First-principles data

Task: estimate the PBEsol result for Mo2As3P (Cm).
Answer: bulk modulus B 166 GPa

Task: estimate the r2SCAN result for C14 MgCo2 (P6_3/mmc).
Answer: highest magnetic moment on any atom 1.87 μB, magnetization 0.94 T and ferromagnetic stabilization energy relative to the lowest competing magnetic order 67 meV per magnetic atom

Task: estimate the HSE06+D3 result for CdSb4Te7 (P-3m1).
Answer: theoretical direct gap Eg^dir 0.30 eV, theoretical density 6.94 g cm⁻³ and signed distance to the hull of all other phases (positive above) 9 meV/atom

Task: estimate the r2SCAN+rVV10 result for the CuIn5Te8(0 0 1) surface (C2) (remark: may be polar).
Answer: surface formation energy 0.57 J/m2

Task: estimate the r2SCAN result for Ta4GaC3 (P6_3/mmc).
Answer: bulk modulus B 254 GPa

Q: What does r2SCAN give for rock-salt LaN (Fm-3m)?
A: The theoretical direct gap Eg^dir is 0.20 eV.

Task: estimate the r2SCAN result for the Er3Co2Ge4(2 0 -1) surface (C2/m).
Answer: surface formation energy 1.32 J/m2

Q: What does r2SCAN+rVV10 give for SrBiO2Cl (Cmcm)?
A: The cell volume per atom is 19.6 Å³/atom.

Task: estimate the isotropic Eliashberg theory in r2SCAN result for Ba3ZnIn (Cmcm).
Answer: r2SCAN-based isotropic Migdal–Eliashberg critical temperature corrected for spin-orbit interaction where applicable 0.0 K

Q: What does PBEsol give for Ba2Rh2Sn (Immm)?
A: The bulk resistivity at room temperature is 98.5 uOhm cm.

Task: estimate the Boltzmann equation in r2SCAN+U result for BaY2NiO5 (Immm) (remark: without scattering by spins).
Answer: κ_lat anisotropy ratio (max/min) at room temperature from BTE calculations using r2SCAN with a Hubbard U correction 1.49, κ_lat along the lowest-conductivity axis (T = 300 K, BTE, r²SCAN+U) 2.67 W/mK and orientation-averaged phonon thermal conductivity at room temperature from r²SCAN+U Boltzmann transport calculations 3.34 W/mK

Q: What does HSE06 give for NdAlTeO6 (P-31c) (remark: 4f levels left out)?
A: The theoretical band-gap energy is 5.60 eV.